Simulation summary

MoSi2 in I4/mmm, interstitial F | DFT (r2SCAN) | Ω_rel (supercell size: 225 sites): 17.3 Å³ | separation between the defect atom and its nearest Si neighbour: 1.57 Å | Bader charge of the F defect atom: -0.98 e
SiH4 on the bare copper (100) surface, intact molecule, surface coverage 0.99 nm^-2 | RPBE (remark: the same calculation in r2SCAN+rVV10 missed its lab check; at best metastable, as a reacted form is lower in r2SCAN+rVV10) | adsorption energy E_ads (negative = exothermic): 0.11 eV
gas-phase reaction SiH2I2 → SiH2I + I | a collision-limit estimate on r2SCAN-D4//PBE0-D3(BJ) (remark: not checked against measurements) | log10 of the upper limit to the high-pressure-limit rate constant (s⁻¹) at 200 °C: -14.5 | log10 of the upper limit to the high-pressure-limit rate constant (s⁻¹) at 300 °C: -9.1 | log10 of the upper limit to the high-pressure-limit rate constant (s⁻¹) at 400 °C: -5.2
2H-MoSe2, B in an interstitial position (B_i) | hybrid DFT (HSE06) (remark: a lower state may be missing; this method missed its lab check) | upper limit of the stable charge-state range: 1 e | lowest stable net charge: -1 e
single Sr atom on free-standing ML 1T-SnS2 with a top-bottom S vacancy pair at the shortest possible separation | RPBE on r2SCAN+rVV10 geometries (remark: not checked against measurements; may not be converged; a trap on the path costs more to leave) | cross-layer diffusion barrier starting at the landing site: 1.73 eV
Al3V in I4/mmm, (100)-oriented surface, axes: 3.8 × 3.8 × 8.3 Å | RPBE//rev-vdW-DF2 (remark: not checked against measurements) | work function: 4.35 eV
AlH(N(CH3)2)* dissociation to Al(N(CH3)2)* and H* on the W(110) surface | optB88-vdW//rev-vdW-DF2 (remark: this method puts whole depositions too far uphill) | reaction energy at infinite separation of the adsorbed species: -0.13 eV
wurtzite AlN with Be on 18.8% of the cation sites and compensating vacancies on 6.25% of the N sites, stress-free, one quasi-random Al39Be9N45 cell, single domain | DFT (LDA) (remark: the same calculation in r2SCAN+rVV10 missed its lab check) | d33: 6.8 pm/V | d31: -2.8 pm/V | d15: -2.9 pm/V | effective thin-film piezoelectric constant d33,f, clamped in plane, along c: 4.87 pm/V
wurtzite GaN in P63mc, interstitial Rh, net spin 1 μB at charge +2 and 2 μB at charge +1 | DD-r2SCAN (remark: such barriers missed their lab check, and real ones can be far lower) | classical electron capture barrier at charge +2 from the configuration coordinate diagram: 0.53 eV | activation barrier for capture of an electron at charge +2, Marcus model: 0.49 eV | non-radiative hole-capture barrier by Marcus theory, starting from charge state +1: 0.15 eV
fluorine-passivated β-Ga2O3(010) with 11.6 fluorine atoms per nm², ligand transfer F* + Si(CH3)4 → CH3* + SiF(CH3)3, which hands CH3 to a top Ga atom (originally bonded to 3 F and 2 O), 1.37 nm² supercell | HSE06-D3(BJ)//r2SCAN+rVV10 (remark: not checked against measurements; the surface is metastable, as it has a lower form) | adsorption energy before reaction (negative if bound): -0.84 eV | reaction energy from the separated reactants to the adsorbed products, before desorption: -1.56 eV | net reaction energy including product desorption, relative to the separated reactants, for the lowest-energy surface form found: -0.86 eV
SiOCH model surface of methylated a-SiO2 (2.8 Si-CH3/nm², 1.4 OH/nm²), 1,2-ethanedithiol adsorbed, surface cell area 1.45 nm² | transition-state theory on rev-vdW-DF2//r2SCAN+rVV10 (remark: not checked against measurements; one patch of a glass that a learned potential made; the slab may have a lower form) | activation energy for molecular desorption from the Arrhenius equation at 250 °C: 0.66 eV | lg(k_des/s⁻¹), molecular desorption, T = 150 °C: 8.5 | lg(k_des/s⁻¹), molecular desorption, T = 250 °C: 10.0 | lg(k_des/s⁻¹), molecular desorption, T = 350 °C: 11.0 | lg(k_des/s⁻¹), molecular desorption, T = 450 °C: 11.7
polar orthorhombic (Pca21) Hf0.5Zr0.5O2 with Mg on 3.12% of the cation sites and compensating vacancies on 1.56% of the O sites, (111) film, -1% biaxial strain, Zr16Hf15MgO63 SQS cell, single domain, axis 1 = long axis, axis 3 ∥ P (fluorite reference) | DFT (PBEsol) (remark: not checked against measurements) | d33,f along the film normal: -2.42 pm/V
amorphous Al2O3 surface bearing 7.2 OH per square nanometre, etch step HBr(g) → Br (held as an anion, near the surface but with no covalent bond to it) + H (on 1 OH) (HBr splitting its H-Br bond, starting over Al and O), 1.11 nm² supercell | r2SCAN+rVV10 (remark: not checked against measurements; one patch of a glass that a learned potential made; the surface is metastable, as it has a lower form) | adsorption energy before reaction (negative if bound): -0.52 eV | ΔE_rxn (separated reactants → product): -0.57 eV | reaction energy ΔE for the same dissociation step (most stable product found relative to the isolated reactants, possibly bonded differently than in the equation): -1.12 eV
gaseous CrBr4, name: chromium tetrabromide | PBE0-D3(BJ)//ωB97X-D3(BJ) (remark: not checked against measurements) | electron affinity (vertical): 3.44 eV | adiabatic electron affinity: 4.06 eV | first VDE of the corresponding monoanion: 4.52 eV
polar orthorhombic (Pca21) HfO2, (001) film, εxx = εyy = 0% | r2SCAN+rVV10 | effective coordination number around Hf: 6.8 | average first-shell bond length of Hf: 2.132 Å | effective coordination number around O: 3.4 | average first-shell bond length of O: 2.131 Å
Cl segregated to the coincidence interface between Cu(111) and Ru(0001), substituted for Cu at a distance of 1.1 Å from the interface, solute areal density 1/(0.72 nm²), lattice-matched with 13:12 surface cells at a relative rotation of 16.1°, Ru lattice strained -2.7% and -2.7% | DFT (r2SCAN) (remark: not checked against measurements; an idealized interface, with no sites tried inside the Ru) | energy of the segregated solute minus that of the solute on a substitutional site in bulk Cu: -0.28 eV
amorphous InGaZnO4 with a low mass density of 5.53 g cm⁻³, In atom (bonded to 5 O; to 6 O without the defect; 3.69 Å from the defect) at interstitial H (charge -1; as H on metal; nearest metals Zn at 1.7 Å, Ga at 1.8 Å, Zn at 2.2 Å, Ga at 2.9 Å and Ga at 3.1 Å) | DFT (r2SCAN) (remark: such values missed their lab check, which had only other elements; a learned potential made the glass; usually not the lowest form at this charge) | ¹¹⁵In nuclear quadrupole coupling constant (C_Q): -167 MHz | asymmetry parameter of the nuclear quadrupole interaction: 0.79
isolated N⁰–Os⁰ atom pair, lowest electronic state found, positive when Os carries the partial positive charge | scalar-relativistic r2SCAN | dipole moment at R = 0.2 Å: -1.37 D | dipole moment at R = 0.25 Å: -1.92 D | dipole moment at R = 0.3 Å: -2.40 D | dipole moment at R = 0.35 Å: -1.58 D | dipole moment at R = 0.4 Å: -0.81 D | dipole moment at R = 0.45 Å: -0.54 D
Al in Fm-3m, Mo_Al + H_i defect complex, 108-site cell, d_pair = 1.77 Å, 3 host neighbors in common, CN(H–Al) = 3 | DFT (r2SCAN) | V_rel(pair) − ΣV_rel(isolated defects): 0.2 Å³ | maximum host-atom displacement: 0.13 Å | Mo Bader charge: -1.45 e | nearest Mo–Al separation: 2.78 Å | Mo off-site displacement: 0.00 Å | H Bader charge: -1.05 e
gaseous CuH(hfac), name: (hexafluoroacetylacetonato)hydridocopper | binary-encounter-Bethe (BEB) theory on Hartree-Fock orbitals with an ωB97M-V threshold (remark: not checked against measurements; Hartree-Fock's electronic state may differ from DFT's) | total EI cross section (12 eV): 0.270 Å² | total EI cross section (15 eV): 0.960 Å² | total EI cross section (20 eV): 2.62 Å² | total EI cross section (30 eV): 7.47 Å² | total EI cross section (50 eV): 13.4 Å² | total EI cross section (70 eV): 16.0 Å²
clean (100)-oriented MgO surface, C atom (bonded to 2 H, C and Zn; one of 2 alike) of intact adsorbed ZnEt2, surface coverage 0.71 nm⁻² | HSE06 ΔSCF on r2SCAN+rVV10 geometries (remark: not checked against measurements) | core-level C 1s binding-energy shift (relative to C bonded to 2 H, C and Zn in gaseous ZnEt2): -1.40 eV
gas-phase dissociation InH2(NHtBu)⁺ → InH2 + NHtBu⁺ (rearranged) | ωB97M-V//ωB97X-D3(BJ) (remark: not checked against measurements) | energy change on dissociation at 0 K: 0.30 eV
planar-constrained hexagonal h-Al0.75Sc0.25N with 2.08% of the cations replaced by La, 0 GPa, Al35Sc12LaN48 quasirandom supercell, single configuration | DFT (r2SCAN) (remark: not checked against measurements) | lattice parameter a: 3.419 Å | cell parameter c: 4.296 Å
zinc-blende InP in F-43m, Ta on In's site, charge +2, no free-carrier scattering, 1e20 defects/cm³ | r2SCAN + T-matrix and Boltzmann transport (remark: this method missed its lab check on dopants that give free carriers; the defect's scattering is probably a little low) | average phonon-defect scattering rate at 0.5 THz: 0.061 ns⁻¹ | average phonon-defect scattering rate at 1 THz: 1.8 ns⁻¹ | average phonon-defect scattering rate at 1.5 THz: 23 ns⁻¹ | average phonon-defect scattering rate at 2 THz: 48 ns⁻¹ | average phonon-defect scattering rate at 3 THz: 31 ns⁻¹